crystal, space group, system, functional, remark, result, expt.
In2Si2O7, C2/m, -1.6% uniaxial strain along [010], GW (G0W0 from r2SCAN), -, calculated Eg 5.3 eV, -
V4SeS7, R3m, -, HSE06+D3(BJ), -, cell volume per atom 17 A^3/atom, -
1T-TiTe2, P-3m1, -, LDA, -, N(E) within ~0.4 eV of EF 0.558 states/eV per atom, -
ThOsH6, No. 166, -, r2SCAN, -, length of lattice vector a 4.545 Å; cell parameter along the c axis 11.63 Å; crystallographic density Dx 10.26 g/cm³; mean nearest-neighbor separation 1.785 Å; smallest first-neighbour distance of hydrogen 1.683 Å; maximum distance from H to its first-shell neighbors 1.683 Å, -
BaMgOS, No. 186, -, mTASK, -, electron effective mass 0.77 mₑ, -
chalcopyrite CuAlSe2, -, -, r2SCAN+D3(BJ), -, calculated Eg 1.6 eV, "band gap 2.65 eV (chalcopyrite, 110 K, direct)"
SrCO3, No. 155, -, DD-PBE0, -, calculated Eg 8.5 eV, -
InSb-I, -, uniaxial [001] strain of -1.2%, PBEsol, -, "E_strained − E_unstrained 0.461 meV per atom; uniaxial stress (+ tensile, − compressive) -0.390 GPa", -
hcp Au, -, uniaxial [11-20] strain of -0.5%, EAM (force field), without LO-TO splitting, highest optical phonon frequency at Γ 128 cm-1, -
SrAs2Sc2O7, R32, -, MACE-MPA-0 (machine-learned potential), -, cell volume per atom 19 A^3/atom, -
V2MoCo9, No. 164, -, SevenNet-l3i5 (machine-learned potential), -, E_f -0.2 eV per atom, -
Cr3IrN, No. 221, -, r2SCAN+rVV10, -, N(E) within ~0.4 eV of EF 1.145 states/eV per atom, -
Rb2CdBr4, No. 139, -, MACE-MPA-0 (machine-learned potential), -, lowest zone-centre optic mode frequency (negative when imaginary) 10.70 cm-1, -
RbScTe2, No. 164, -, HSE12s, -, calculated Eg 1.7 eV, -
GaAlB2N4, No. 8, -, LAK, -, harmonic mean of the directional hole effective masses 0.816 mₑ, -
NbIrCo4, No. 216, -, HSEsol, -, calculated Eg 0.0 eV, -
ZnHgTe2, P3m1, +3% biaxial strain in the (11-20) plane, HSE06, -, calculated Eg 0.4 eV, -
α-rhombohedral B, -, +1.5% axial strain along [11-20] at fixed cross-section, HSE06, -, calculated Eg 2.3 eV, "unstrained B (β-rhombohedral, R-3m): band gap 1.56 eV (intrinsic, approximate)"
Li3NbO4, No. 139, under 3 GPa pressure, PBEsol, -, lowest zone-centre optic mode frequency (negative when imaginary) -68.84 cm-1, -
TiCoS2, No. 162, -, HSE06, -, net magnetization 0.7 μB/atom, -
BaRh2O6, No. 162, -, PBEsol, -, E_f -1.3 eV per atom, -
SrBiBO4, No. 12, -, TM, -, electron effective mass 0.90 mₑ, -
Mn3FeAl4, No. 123, +3% biaxial (110) strain at constant perpendicular cell length, PBEsol, without LO-TO splitting, highest optical phonon frequency at Γ 348 cm-1, -
ZnAl2Se3Te, No. 1, -, LDA, -, cell volume per atom 25 A^3/atom, -